Simulation summary

With r2SCAN+rVV10, we obtain for the silver indium telluride AgIn5Te8 (C2, #5) a V/N of 35.1 Å3/atom.
Calculations on the (010) surface of Y-Mg-Ni compound YMg11Ni (C2/m, #12) with the study of adsorption in HSE06 (starting from r2SCAN's structures) yield a ΔE_ads(OH) at the HSE06 level of -1.63 eV, a Cl adsorption energy (HSE06) of -2.15 eV and a ΔE_ads(Cl) − ΔE_ads(OH) (HSE06) of -0.527 eV.
With DFT-r2SCAN, we obtain for the barium strontium oxide Ba3Sr4O7 (R-3m, #166) a V/N of 18.9 Å3/atom.
Calculations on the (001) surface of Zr-Ti-Co-Ga compound Zr2Ti2Co2Ga5 (P2/m, #10) (slab: large) with RPBE yield a nitrogen adsorption energy calculated with the RPBE functional of -1.17 eV.